Formula; Case; Theory; Ge-Ge Wiberg bond order (bond to the leaving group); Intrinsic atomic orbital charge on the central Ge [e]; Intrinsic atomic orbital charge on the leaving Ge [e]; Ge-F Wiberg bond order (forming bond)
first transition state in the aqueous cleavage of the Ge-Ge bond of GeH2(OH)-GeH3 (a cluster model of germanium) by HF2⁻ with NH4⁺; "3 further explicit waters, etchant at 1 mol/L, its parts already together, direct path with no adduct; at this point: Ge-F forms, Ge-Ge breaks and 2 H transfers"; ωB97M-V/SMD//B3LYP-D4; 0.06; 1.23; -0.40; 0.59